DFT results

MgZn6Te7 (space group R3m, no. 160), biaxial ε∥ = +1.5%, (11-20) plane by DFT (PBEsol) -> directionally averaged hole effective mass (harmonic mean) 0.206 m_e, energy difference ΔE with respect to the unstrained lattice 3.398 meV atom⁻¹, average in-plane stress (tensile positive) 1.326 GPa